crystal; symmetry; theory; net spin moment [μB/atom]
gamma-TiAl; P4/mmm; DFT (PBEsol); 0.0
TaBeB; P-6m2; DFT (r2SCAN); 0.0
trigonal potassium hexafluorogermanate; -; DFT (r2SCAN); 0.0
Nb3In; Pm-3n; DFT (r2SCAN); 0.0